First-principles data

Mg3MoN4 (Pmn2_1, no. 31), substitutional Ga impurity at the Mg site (Ga_Mg) (site 1 of 2), 1/12 substitution; PBEsol; net spin magnetic moment per cell 0.991 Bohr magnetons; maximum spin magnetic moment on a single atom 0.173 Bohr magnetons
Sr2ZrMnO6 (Fm-3m, no. 225), substitutional S impurity at the O site (S_O), 1/24 substitution; r2SCAN (remark: not the ground state); net spin magnetic moment per cell 12 Bohr magnetons; maximum spin magnetic moment on a single atom 2.601 Bohr magnetons
anatase TiO2 (I41/amd), H substituting for O, 12.5% H; PBEsol (remark: doubtful: the moment doesn't fit the electron count, so bands are partly filled on this k-mesh); net spin magnetic moment per cell 0.552 Bohr magnetons; maximum spin magnetic moment on a single atom 0.133 Bohr magnetons
Cu3V2O8 (P21/c), W substituting for V, 1 in 4; r2SCAN (remark: not the ground state); net spin magnetic moment per cell 5 Bohr magnetons; maximum spin magnetic moment on a single atom 0.637 Bohr magnetons